| formula | symmetry | theory | perceptual lightness L* | a* value | colour coordinate b* | C* (CIELAB color) |
|---|---|---|---|---|---|---|
| Nb5Ru6Al | Immm | r2SCAN | 81 | -1 | 1 | 1 |
| La4Au2N | #64 | r2SCAN | 76 | -2 | 11 | 11 |
| CaPdIn | P-62m | r2SCAN | 83 | 5 | 16 | 17 |
| Cr2NiRu | P4/mmm | r2SCAN | 84 | -2 | 1 | 2 |
| Sr2Ir2Zn | #71 | r2SCAN | 75 | 0.00 | 6 | 6 |
| TiRhSi | #62 | r2SCAN | 78 | 1 | 2 | 2 |
| Sr2Au2Ga | #15 | r2SCAN | 84 | 0.00 | 5 | 5 |
| BaGeF | R-3m | r2SCAN | 65 | 4 | -3 | 5 |
| Ti2CoZn2 | #139 | r2SCAN | 78 | 0.00 | 2 | 2 |
| NbPd6Bi | #123 | r2SCAN | 82 | -1 | 3 | 3 |
| La4CuAg | P4/mmm | r2SCAN | 82 | 1 | 4 | 4 |
| Sc6RhIr5 | Cmmm | r2SCAN | 78 | 3 | 26 | 26 |
| Au2Zn | P63/mmc | r2SCAN | 89 | 2 | 16 | 16 |
| CaCu | #62 | r2SCAN | 87 | -6 | 14 | 15 |
| Mg2In | #71 | r2SCAN | 94 | -1 | -1 | 1 |
| Rb2Al2SnSi | #99 | r2SCAN | 72 | -6 | -7 | 9 |
| PdSe | #131 | r2SCAN | 74 | 1 | 6 | 6 |
| TiIrO4 | #65 | r2SCAN | 60 | -4 | -2 | 5 |
| NbMn4Rh | #216 | r2SCAN | 81 | 2 | 2 | 3 |
| LaY4Se5 | #12 | r2SCAN | 76 | 3 | 42 | 42 |
| NiAuZn3 | #11 | r2SCAN | 81 | 2 | -2 | 3 |
| BaAg2 | #191 | r2SCAN | 81 | -3 | 6 | 6 |
| MgAg2In2 | #59 | r2SCAN | 86 | -1 | -4 | 5 |
| Ba3Ag4In4 | #71 | r2SCAN | 84 | -1 | 17 | 17 |